inward hopping of C at the Mo (111) facet (1.9 C/nm², most stable surface site → most stable subsurface site within the top 2.15 Å) was studied in rev-vdW-DF2 + harmonic transition-state theory (remark: this method missed its lab check), where its log10 of the rate constant in s⁻¹ (200 °C) equals -11.7, its log10 of the rate constant in s⁻¹ (300 °C) equals -7.4 and its log10 of the rate constant in s⁻¹ (400 °C) equals -4.4. The reaction Si-OH + HBr → Si-Br + H2O of one molecule with one Si-OH bond in amorphous SiO2 with one OH group to six Si (modelled as Si36O75H6) (at one 1.61 Å bond picked for a low transition state, with the attacked Si bonded to 4 O, and the leaving O to 1 H and 1 Si at an angle of 125° to the bond) was studied in transition-state theory on r2SCAN+rVV10 (remark: not checked against measurements; the glass is a bond-switching model; may be several orders of magnitude too high; the highest of 2 saddles; no tunnelling or back reaction), where its log10 of the rate constant in s⁻¹ (once the molecule is beside the bond, 25 °C) equals -3.1 and its log10 of the rate per bond in s⁻¹ (in equilibrium with the gas at 1 bar, 25 °C) equals -8.0. The reaction Nb-O + CH3OH → Nb-OCH3 + H-O of one molecule with one Nb-O bond in vitreous Nb<sub>2</sub>O<sub>5</sub> (bond selected as typical, Nb–O distance 2.15 Å, first shell of 6 O for the attacked Nb and 3 Nb for the leaving O, Nb–O–Nb angles involving the bond 118°, 131°) was studied in transition-state theory on r2SCAN+rVV10 (remark: not checked against measurements; a learned potential made the glass; other bonds change too; the search is unsure in glasses with a metal; includes the molecule's move from another atom, where it may react more easily; the attacked bond doesn't fully break; no tunnelling or back reaction), where its log10 of the rate constant in s⁻¹ (once the molecule is beside the bond, 400 °C) equals 2.5 and its log10 of the rate constant in s⁻¹ (once the molecule is beside the bond, 900 °C) equals 7.0. inward diffusion of N at the Si-terminated ZrSi2(021) surface (axes c < a < b, the most weakly bound atom of an adsorbed layer of 9.8 N atoms/nm² (6 per cell), with the others left on the surface, from its most stable site on the surface to that up to 2.58 Å deep) was studied in rev-vdW-DF2 + harmonic transition-state theory (remark: not checked against measurements; the layer reconstructs the surface, and other reconstructions may be lower), where its log10 of the rate constant in s⁻¹ (200 °C) equals 8.2, its log10 of the rate constant in s⁻¹ (300 °C) equals 9.0 and its log10 of the rate constant in s⁻¹ (400 °C) equals 9.6. Within transition-state theory on r2SCAN+rVV10, the reaction Ca-O + HF → Ca-F + H-O of one molecule with one Ca-O bond in vitreous CaMgSi<sub>2</sub>O<sub>6</sub> (one 2.36 Å bond taken as typical, Ca (attacked, 6 O neighbours) and O (leaving, 1 Si, 1 Mg and 1 Ca neighbours at 104° and 129° to the bond)) (remark: not checked against measurements; a learned potential made the glass; other bonds change too; the search is unsure in glasses with a metal; rough, as the saddle's unstable mode wasn't resolved; the attacked bond doesn't fully break; no tunnelling or back reaction) is found to have a log10 of the rate constant in s⁻¹ (once the molecule is beside the bond, 400 °C) of 6.4, a log10 of the rate per bond in s⁻¹ (in equilibrium with the gas at 1 bar, 400 °C) of 3.6, a log10 of the rate constant in s⁻¹ (once the molecule is beside the bond, 900 °C) of 9.1 and a log10 of the rate per bond in s⁻¹ (in equilibrium with the gas at 1 bar, 900 °C) of 4.2. Within RPBE + harmonic transition-state theory on rescaled rev-vdW-DF2 geometries and vibrations, B penetration into stepped Ru(10-15) (1.0 B/nm², most stable surface site → most stable subsurface site within the top 2.15 Å) (remark: not checked against measurements; the highest saddle may be that of a move along the surface; the saddle leads to a state with a displaced host atom) is found to have a log10 of the rate constant in s⁻¹ (200 °C) of -4.4, a log10 of the rate constant in s⁻¹ (300 °C) of -1.3 and a log10 of the rate constant in s⁻¹ (400 °C) of 0.8. inward hopping of O at the Rh (111) facet (initial state: most stable subsurface site down to 2.15 Å, final state: most stable site 2.15–4.3 Å deep, moving atom: the most weakly adsorbed of 8 O per cell (14.2 nm⁻²), others remain adsorbed) was studied in rev-vdW-DF2 + harmonic transition-state theory (remark: not checked against measurements), where its log10 of the rate constant in s⁻¹ (200 °C) equals -5.1, its log10 of the rate constant in s⁻¹ (300 °C) equals -1.9 and its log10 of the rate constant in s⁻¹ (400 °C) equals 0.3. outward diffusion of B at the TiN(100) surface (1.4 B atoms/nm², from the most stable subsurface site within 2.15 Å of the surface to the most stable surface site) was studied in rev-vdW-DF2 + harmonic transition-state theory (remark: not checked against measurements; magnetic, but relaxed without spin; the highest saddle may be that of a move along the surface; the saddle leads to a state with a displaced host atom), where its log10 of the rate constant in s⁻¹ (200 °C) equals 7.9, its log10 of the rate constant in s⁻¹ (300 °C) equals 8.9 and its log10 of the rate constant in s⁻¹ (400 °C) equals 9.5. Within r2SCAN+rVV10 + harmonic transition-state theory on rescaled rev-vdW-DF2 geometries and vibrations, near-surface outward diffusion of atomic N in the Si-terminated IrSi(011) slab (cell axes ordered b < a < c, 5.1 atoms/nm² of N (4 per cell), weakest-bound adatom, from the most stable site no deeper than 2.15 Å out to the most stable surface site, remaining adatoms on the surface) (remark: not checked against measurements; the layer reconstructs the surface, and other reconstructions may be lower; a whole plane shifted sideways, so it may depend on the slab's size; metastable, as a structure with another adatom moved lies lower; the saddle leads to a state with another adatom moved) is found to have a log10 of the rate constant in s⁻¹ (200 °C) of -3.2, a log10 of the rate constant in s⁻¹ (300 °C) of -0.4 and a log10 of the rate constant in s⁻¹ (400 °C) of 1.6. subsurface N migration toward the (110) surface of Nb (1.6 N atoms/nm², from the most stable subsurface site within 2.15 Å of the surface to the most stable surface site) was studied in BEEF-vdW + harmonic transition-state theory on rescaled rev-vdW-DF2 geometries and vibrations (remark: the same calculation in rev-vdW-DF2 missed its lab check), where its log10 of the rate constant in s⁻¹ (200 °C) equals 5.4, its log10 of the rate constant in s⁻¹ (300 °C) equals 6.8 and its log10 of the rate constant in s⁻¹ (400 °C) equals 7.7. Within transition-state theory on r2SCAN+rVV10, the reaction In-O + H2 → In-H + H-O of one molecule with one In-O bond in vitreous InGaZnO<sub>4</sub> (one In–O bond (2.09 Å, chosen for a low saddle-point energy), In under attack 5-fold coordinated by O, leaving O shared by 1 Zn and 2 In at 93° and 132° to the bond) (remark: not checked against measurements; a learned potential made the glass; other bonds change too; may be several orders of magnitude too high; the search is unsure in glasses with a metal; reducing the cations instead may be far more favourable; no tunnelling or back reaction) is found to have a log10 of the rate constant in s⁻¹ (once the molecule is beside the bond, 25 °C) of 9.6. penetration of atomic sulfur into the aluminum-terminated (110) surface of Al<sub>3</sub>Ta (1.4 S atoms/nm², from the most stable surface site to the most stable site 2.15–5 Å below the surface) was studied in RPBE + harmonic transition-state theory on rescaled rev-vdW-DF2 geometries and vibrations (remark: not checked against measurements; the saddle leads to a state with a displaced host atom), where its log10 of the rate constant in s⁻¹ (200 °C) equals -53.1, its log10 of the rate constant in s⁻¹ (300 °C) equals -41.6 and its log10 of the rate constant in s⁻¹ (400 °C) equals -33.6.